| crystal | space group | system | functional | result |
|---|---|---|---|---|
| As2KMgTl | I-4m2 | - | HSEsol | volume per atom 27.2 A^3/atom |
| BaAg2Te2 | I4/mmm | - | r2SCAN meta-GGA | magnetic moment 0.00 μB/atom |
| AlHSe | P-1 | - | r2SCAN+rVV10 | volume per atom 16.8 A^3/atom |
| H6Li2O6Pt | P-3 | - | r2SCAN+rVV10 | ΔE_f -1.27 eV atom⁻¹ |
| GdMgRh2 | Fm-3m | - | GGA-PBE | maximum local magnetic moment 6.92 Bohr magnetons; J_s 0.00 T; absolute value of the spin polarization at E_F 0.0 %; FM stabilisation energy against the most favourable competing order -2 meV per magnetic atom |
| ClPdS | C2/m | - | HSE06 hybrid DFT | theoretical minimum direct band gap 2.13 eV |
| Cl2NaO2U | Amm2 | - | r2SCAN meta-GGA | theoretical minimum direct band gap 1.41 eV |
| BaCu4AlGe3 | Cmcm | - | r2SCAN meta-GGA | ΔE_f -0.23 eV atom⁻¹ |
| EuIr2P2 | P3221 | - | r2SCAN meta-GGA | bulk elastic modulus 150 GPa |
| Cs5Nb2S4Cl9 | Immm | - | r2SCAN+rVV10 | bulk elastic modulus 19 GPa |
| Ra2BiO3I | P4/nmm | - | r2SCAN+rVV10 | magnetic moment 0.00 μB/atom |
| Na2S | P-62m | ion: Na, by: vacancy, directions: 1 | a learned potential (on structures that it relaxed and DFT didn't) | vacancy-mediated Na migration barrier (MLIP) 0.12 eV |
| SeO2 | Cmce | - | a learned potential, harmonic, on a structure that the potential relaxed and DFT didn't | wavenumber of the lowest-lying q = 0 optical phonon computed with an ML potential (negative for an unstable mode) 27 cm^-1; highest zone-centre mode wavenumber from an ML force field neglecting LO/TO splitting 967 cm^-1; minimum phonon frequency over cell-doubling q-points with a machine-learned interatomic potential (negative values denote imaginary frequencies) 11 cm^-1; imaginary soft-mode frequency from an ML potential (most negative value, 0 if none) 0 cm^-1; highest phonon frequency from a machine-learned interatomic potential 977 cm^-1; mean phonon frequency ⟨ω⟩ (MLIP) 377 cm^-1 |
| RuIr3 | Pm-3m | - | GGA-PBE | magnetic moment 0.00 μB/atom |
| CdZnTe2 | I-42d | - | r2SCAN meta-GGA | theoretical density 5.67 g cm⁻³; decomposition energy (negative if stable) 4 meV per atom; E_coh per atom 2.33 eV atom⁻¹ |
| I10SnTl6 | P-31c | - | HSE06, on r2SCAN+rVV10's cells | HSE06 band gap volume deformation potential 4.13 eV; pressure coefficient of the HSE06 band gap -211.2 meV per GPa |
| Os7Si | P-6m2 | - | r2SCAN meta-GGA | theoretical density 20.34 g cm⁻³; E_coh per atom 7.53 eV atom⁻¹; DOS(E_F) 1.024 per eV per atom |
| BaNi2S2 | I4/mmm | - | r2SCAN meta-GGA | ΔE_f -1.04 eV atom⁻¹ |
| Cl2Fe3O4Sr2 | I4/mmm | - | r2SCAN+U | maximum local magnetic moment 3.42 Bohr magnetons |
| AuBaCsGe4 | P21/m | - | r2SCAN+rVV10 | volume per atom 30.3 A^3/atom |
| AlLiO2 | P63mc | wavelength: 1064 | at 1064 nm, r2SCAN carried to HSE06's gap by Miller's rule | largest effective NLO coefficient among phase-matching directions at 1064 nm 0.02 pm/V; d_eff²/n³ for phase-matched SHG at 1064 nm 0.00 pm²/V²; powder SHG coefficient at 1064 nm 0.11 pm/V; max. d_SHG (all polarizations parallel, λ = 1064 nm) 0.27 pm/V |
| KCaH3 | Pnma | - | GGA-PBE | theoretical E_gap 3.34 eV |
| CsNaSe2Sn | Pnma | - | r2SCAN+rVV10 | theoretical E_gap 0.50 eV |
| AlF6Li2Na | P42/n | - | PBE0 | volume per atom 9.9 A^3/atom |